Simulation summary

Formula  Case  Theory  Remark  Result
(2×1) Si(100) with Cl on every dimer atom, one each  etch step (*Ge)2SiCl2 + Cl2(g) → (*Ge)SiCl3 + *GeCl (Cl2 breaking the Si-Ge back bond; once the site has reacted with 1 Cl2; Ge in place of two of the site's Si neighbours), surface area of 1.18 nm² per cell  r²SCAN+rVV10  includes the strain of a crowded layer  r(Si-Cl) at the TS, bond formed 4.57 Å; r(Ge-Cl) at the TS, bond formed 3.11 Å; Cl-Cl distance at the transition state, a bond that the reaction breaks 2.03 Å; Si-Ge separation at the saddle point (bond broken in the reaction) 2.58 Å; lower bound on the imaginary frequency of the first-order saddle point 38 cm-1
α-quartz SiO2(0001) with 9.7 Q2 silanols (OH groups) per nm²  etch step (*O)2Si(OH)2 + HCl(g) + H2O(g) → (*O)2SiCl(OH) + H2O(g) + H2O(g) (HCl replacing OH, with H2O as the proton's relay), surface area of 1.44 nm² per cell  r²SCAN+rVV10  the saddle covers only a later part of the step  r(Si-Cl) at the TS, bond formed 2.11 Å; O-H distance at the transition state (a bond that the reaction forms, shorter of two) 0.96 Å; O-H distance at the transition state (a bond that the reaction forms, longer of two) 0.99 Å; Cl-H separation at the saddle point (bond broken in the reaction) 5.01 Å; O-H separation at the saddle point (bond broken in the reaction) 1.72 Å; Si-O separation at the saddle point (bond broken in the reaction) 2.18 Å